First-principles data

r2SCAN run on Mo2RhB2 [Pnnm], (221) surface finished: surface energy = 2.69 J/m^2
r²SCAN+rVV10 run on monoclinic Hg₂I₃Br (110) [No. 8] finished: surface energy = 0.15 J/m^2
r2SCAN run on CaGeO3 [I41/a], (100) surface finished: surface energy = 2.11 J/m^2
r²SCAN+rVV10 run on hexagonal SrGa₅ (101̄1) [No. 191] finished: surface energy = 0.66 J/m^2
r2SCAN run on trigonal Mn₃Nb₆O₁₁ (0001) [No. 164] (remark: may be polar) finished: surface energy = 1.21 J/m^2
r2SCAN run on tetragonal Sc₃TaRu₄ (101) [No. 139] finished: surface energy = 2.45 J/m^2
r2SCAN run on orthorhombic Ca₃Pt₂Bi₃ (041) [No. 63] finished: surface energy = 0.56 J/m^2
r²SCAN+rVV10 run on InF [Pbcm], (101) surface finished: surface energy = 0.31 J/m^2